Relaxed structures from a DFT study of AlH(CH3)2 adsorbed on Al-terminated Al3Ta(110) precovered with 8.6 CH3O per nm²

They can include metastable forms and reference structures, such as a clean host or a free molecule. Learned potentials proposed many of the starting structures, and made any amorphous part.

A slab (Al66C12H36O12Ta18), relaxed in rev-vdW-DF2 with the first 48 atoms held:
144
Lattice="10.8783 0 0 -2.7196 12.8247 0 0 0 27.5" pbc="T T F"
Al 1.36 2.138 6
Al 4.079 2.138 6
Al 6.799 2.138 6
Al 9.518 2.138 6
Al -1.36 6.412 6
Al 1.36 6.412 6
Al 4.079 6.412 6
Al 6.799 6.412 6
Al -1.36 10.687 6
Al 1.36 10.687 6
Al 4.079 10.687 6
Al 6.799 10.687 6
Al 0 0 7.36
Ta 2.72 0 7.36
Al 5.439 0 7.36
Ta 8.159 0 7.36
Ta 0 4.275 7.36
Al 2.72 4.275 7.36
Ta 5.439 4.275 7.36
Al 8.159 4.275 7.36
Al 0 8.55 7.36
Ta 2.72 8.55 7.36
Al 5.439 8.55 7.36
Ta 8.159 8.55 7.36
Al 1.36 2.138 8.72
Al 4.079 2.138 8.72
Al 6.799 2.138 8.72
Al 9.518 2.138 8.72
Al -1.36 6.412 8.72
Al 1.36 6.412 8.72
Al 4.079 6.412 8.72
Al 6.799 6.412 8.72
Al -1.36 10.687 8.72
Al 1.36 10.687 8.72
Al 4.079 10.687 8.72
Al 6.799 10.687 8.72
Ta 0 0 10.079
Al 2.72 0 10.079
Ta 5.439 0 10.079
Al 8.159 0 10.079
Al 0 4.275 10.079
Ta 2.72 4.275 10.079
Al 5.439 4.275 10.079
Ta 8.159 4.275 10.079
Ta 0 8.55 10.079
Al 2.72 8.55 10.079
Ta 5.439 8.55 10.079
Al 8.159 8.55 10.079
Al 1.353 6.39 11.44
Al 4.082 6.41 11.444
Al 4.071 10.657 11.394
Al 6.817 10.67 11.38
Al 1.366 2.146 11.455
Al 9.536 2.118 11.464
Al 4.095 2.176 11.519
Al 6.811 2.158 11.54
Al 6.779 6.408 11.457
Al 9.494 6.388 11.473
Al 1.351 10.668 11.463
Al -1.344 10.694 11.608
Ta 2.792 0.076 12.687
Ta -0.012 4.296 12.712
Ta 5.442 4.327 12.71
Ta 2.69 8.476 12.7
Ta 8.121 8.509 12.763
Al 2.743 12.754 12.751
Ta 5.45 12.773 12.795
Al 2.699 4.206 12.942
Al 8.16 4.22 12.931
Al 0 8.528 12.881
Al 5.387 8.513 12.906
Al -2.651 12.748 12.955
Al 4.014 10.648 14.031
Al 6.757 10.639 13.971
Al 9.467 2.097 14.233
Al 4.073 6.376 14.242
Al 6.796 6.384 14.24
Al 1.004 10.764 14.181
Al 1.503 1.987 14.259
Al 1.349 6.381 14.27
Al 9.487 6.355 14.287
O 5.431 2.795 14.624
Al 4.096 1.295 14.692
Al 6.847 1.417 14.669
Al -1.876 9.476 15.072
O 2.575 10.658 15.306
O 0.046 2.137 15.478
O 5.439 6.764 15.5
O -0.308 10.415 15.547
O 8.131 6.143 15.585
O 2.728 6.222 15.578
O -0.022 6.565 15.566
O 8.146 2.207 15.742
O 2.817 2.058 15.775
H 6.126 4.318 15.847
O 5.514 0.767 15.9
C 5.344 3.559 15.856
H 4.362 4.044 15.878
H 0.941 3.961 15.993
H 5.317 8.797 15.976
H 2.661 8.716 16.079
H -0.812 3.918 16.178
H 0.127 12.321 16.242
C 0.1 3.325 16.304
C 2.652 9.762 16.427
C 5.53 7.826 16.459
C -0.489 11.456 16.527
H -1.537 11.796 16.549
H 8.04 4.332 16.632
O 8.216 9.436 16.64
H 5.462 2.902 16.734
H 0.56 8.22 16.704
C 8.074 5.416 16.815
C -0.084 7.334 16.775
H -1.119 7.661 16.946
H 6.552 7.875 16.851
H 8.595 0.552 16.958
C 8.406 1.638 17.036
C 2.796 5.903 16.964
H 3.574 9.961 16.995
C 5.625 0.025 17.103
H 1.787 9.927 17.088
H 3.803 12.213 17.081
C 2.707 2.024 17.2
H 2.024 5.168 17.237
H 3.786 5.491 17.213
H 2.03 12.207 17.25
H 4.807 7.656 17.272
H 0.217 3.033 17.359
H 8.957 5.65 17.429
H 7.171 5.716 17.372
H 1.815 1.448 17.498
H 9.286 2.11 17.487
H -0.198 11.092 17.526
H 3.595 1.548 17.638
H 2.628 3.044 17.608
H 0.239 6.714 17.627
H 2.638 6.811 17.571
H 7.543 1.816 17.694
H 5.704 0.711 17.967
C 8.353 9.61 18.015
H 8.178 10.662 18.318
H -1.519 9.325 18.391
H 7.615 8.986 18.558
